DFT results

Compound  Symmetry  Case  Functional  Remark  Formation energy [eV]
rhombohedral GeBi2Te4  R-3m, rhombohedral  neutral interstitial Cu atom, relative to the pure elements, supercell of 28 atoms  r²SCAN+rVV10  -  1.09
trigonal TaSiC2  P3m1, trigonal  neutral Si vacancy (site 1 of 3), relative to the pure elements, supercell of 36 atoms  PET-MAD-S 1.6 (machine-learned potential)  -  3.75
tetragonal palladium silicide (Pd2Si)  I4/mmm, tetragonal  neutral Si interstitial, (001) biaxial strain ε = +1.5%, 24-atom cell, Si-rich limit  rev-vdW-DF2  doubtful: it includes the strain energy of another functional's geometry  1.82
trigonal ordered ZnS0.5Se0.5  P3m1, trigonal  neutral S on the Se site (site 2 of 2), relative to the pure elements, supercell of 32 atoms  rev-vdW-DF2  doubtful: it includes the strain energy of another functional's geometry  -0.50
orthorhombic ordered AlP0.5As0.5  Pmn21, orthorhombic  neutral As on the P site, relative to the pure elements, supercell of 32 atoms  PET-OMat-S (machine-learned potential)  -  0.31
rhombohedral SiC3  R3m, rhombohedral  neutral C on the Si site, Si-rich limit, 28-atom supercell under -0.75% (0001) biaxial strain ({111} of the parent cubic lattice)  WC  doubtful: it includes the strain energy of another functional's geometry  -0.45
hexagonal SrCuSb  P63/mmc, hexagonal  neutral Sb vacancy, relative to the pure elements, supercell of 24 atoms  SevenNet-l3i5 (machine-learned potential)  -  2.57
tetragonal NaMnSb  P4/nmm, tetragonal  neutral Sb on the Na site, relative to the pure elements, supercell of 24 atoms  PW91  doubtful: it includes the strain energy of another functional's geometry  1.91
rhombohedral antimony selenide  -  neutral Sb vacancy, Se-rich case, periodic cell with 35 atoms  vdW-DF-cx  doubtful: it includes the strain energy of another functional's geometry  0.95
rhombohedral KRbSn2O3  R-3m, rhombohedral  neutral K vacancy, relative to the pure elements, supercell of 28 atoms  DFT-PBEsol  -  2.57
cubic cesium aluminate (CsAlO2)  Fd-3m, cubic  neutral Al vacancy, relative to the pure elements, supercell of 32 atoms  DFT-PBE  -  12.22
orthorhombic Hf2ZrCN2  Imm2, orthorhombic  neutral C vacancy, relative to the pure elements, supercell of 30 atoms  DFT (r2SCAN)  -  2.40
rhombohedral ZrNbCN  R3m, rhombohedral  neutral C vacancy, relative to the pure elements, supercell of 28 atoms  SevenNet-0 (machine-learned potential)  -  1.18
tetragonal ordered InP0.25Sb0.75  P-4m2, tetragonal  neutral Sb on the P site, relative to the pure elements, supercell of 32 atoms  PET-OMAD-S (machine-learned potential)  -  0.05
rhombohedral ordered GaSe0.75S0.25  R3m, rhombohedral  neutral Ga on the Se site (site 2 of 3), relative to the pure elements, supercell of 32 atoms  vdW-DF-C09  doubtful: it includes the strain energy of another functional's geometry  2.97
monoclinic PtPdAu2  P2/m, monoclinic  neutral Au vacancy (next to 6 Au, 2 Pd and 4 Pt), relative to the pure elements, supercell of 32 atoms  DFT-PBE  -  0.90
rhombohedral ordered Si0.5Ge0.375Sn0.125  R3m, rhombohedral  neutral Si on the Ge site (site 2 of 3), relative to the pure elements, supercell of 32 atoms  SevenNet-l3i5 (machine-learned potential)  -  0.04
cubic BaPtP  P213, cubic  neutral P vacancy, relative to the pure elements, supercell of 24 atoms  PW91  doubtful: it includes the strain energy of another functional's geometry  2.94
Cd2SSe  Pm  neutral Cd vacancy (site 2 of 8), 32-atom cell, from the pure elements  DFT-PBE  -  3.90
orthorhombic ordered W0.5Mo0.5Si2  Cmmm, orthorhombic  neutral Si vacancy (next to 3 Mo, 5 Si and 2 W), relative to the pure elements, supercell of 48 atoms  DFT (LDA)  -  2.92
L10 PtFe  P4/mmm  neutral Pt vacancy, 32-atom cell, Pt-rich  rSCAN  not the ground state; doubtful: it includes the strain energy of another functional's geometry  2.16
WMoSe3Te  P3m1  neutral W vacancy, 24-atom cell, from the pure elements  DFT-PBEsol  doubtful: it includes the strain energy of another functional's geometry  3.07
orthorhombic ordered Sn0.5Si0.5Ge2Pb  Amm2, orthorhombic  neutral Pb on the Si site, relative to the pure elements, supercell of 32 atoms  DFT (LDA)  doubtful: it includes the strain energy of another functional's geometry  -0.58
orthorhombic Ag6AlSn  Pmm2, orthorhombic  neutral Ag vacancy (site 3 of 4), relative to the pure elements, supercell of 32 atoms  DFT (r2SCAN)  doubtful: it includes the strain energy of another functional's geometry  0.73